First-principles data

When the substitutional Ru-S pair (both on Cu sites) in Cu (Fm-3m, #225) (108-site supercell) is calculated with r²SCAN (remark: not checked against measurements; only an order of magnitude, with no vibrational entropy), the log10 of the equilibrium association constant K = [XY]/([X][Y]) in dilute solution at 100 °C (pair and free-solute concentrations per host atom) is 3.7 and the log10 of the equilibrium association constant K = [XY]/([X][Y]) in dilute solution at 400 °C (pair and free-solute concentrations per host atom) is 2.6.